Calculated properties

Calculations on the third transition structure on the aqueous OH⁻ pathway for Si-Si bond breaking in SiH(SiH₃)₂-SiH₃ as a cluster model of silicon (no further explicit waters, etchant at 1 mol/L, associative path; at this point: H transfer) with B3LYP-D4/C-PCM yield a Si–Si_LG distance (LG: leaving group) of 4.008 Å and a magnitude of the imaginary wavenumber of 1155 1/cm.
With B3LYP-D4/C-PCM, we obtain for the second transition state in the aqueous oxidation of the Si-Si bond of SiH(SiH3)(OH)-SiH3 (a cluster model of silicon) by peracetic acid with HF (3 further explicit waters, etchant at 1 mol/L, its parts already together, multistep oxidation; at this point: Si-O forms, Si-Si breaks, O-O breaks and H transfer) a Si–Si_LG distance (LG: leaving group) of 2.410 Å and a magnitude of the imaginary wavenumber of 274 1/cm.
With B3LYP-D4/C-PCM, we obtain for the second intermediate (Int2) in aqueous F⁻ cleavage of the Si-Si bond in the Si(OH)₃-Si(SiH₃)₃ silicon cluster model (3 further explicit waters, etchant at 1 mol/L, associative path; at this point: with the bond broken and a new group on the center) a Si–Si_LG distance (LG: leaving group) of 4.118 Å, a new-bond length d(Si–F) of 1.611 Å and an angle of the new bond relative to the bond to the leaving group of 93 deg.
Calculations on the intermediate in the aqueous cleavage of the Si-Si bond of Si(SiH3)2(OH)-SiH3 (a cluster model of silicon) by water (helped by NH3) (3 further explicit waters, etchant at 1 mol/L, direct path with no adduct; at this point: with the bond broken and a new group on the center) with B3LYP-D4/C-PCM yield a Si–Si_LG distance (LG: leaving group) of 4.063 Å.
Calculations on the first transition structure for aqueous OH⁻ scission of the Si-Si bond of the silicon cluster model Si(OH)₃-SiH₂F (3 further explicit waters, etchant at 1 mol/L, associative path; at this point: Si-O forms and H transfer) with B3LYP-D4/C-PCM yield a Si–Si_LG distance (LG: leaving group) of 2.326 Å, a magnitude of the imaginary wavenumber of 104 1/cm, an interatomic distance r(Si-O) for the developing bond of 2.472 Å and a bond angle between the attacking and departing groups of 73 deg.